crystal & case & functional & remark & energy of mixing from SnGeBi4Se8 and SnGeSb4Se8 as such sheets [meV/atom] \\
\hline
SnGeBi2Sb2Se8 & sheet & PBE+D3(BJ) & doubtful: it includes the strain energy of another functional's geometry & 1.388 \\